First-principles data

* N vacancy near the SiO2/Si3N4 interface, d = 3.1 Å from interface 1 into a-Si3N4, local coordination 3 × Si: DFT-r2SCAN (remark: one site in one model; a metastable level in HSE06; the glass itself may hold the carrier; a nearby site is lower; a lower state of another sort isn't counted; the same calculation in HSE06 missed its lab check) ε(-1/-2) − E_VBM, a-Si3N4 3.34 eV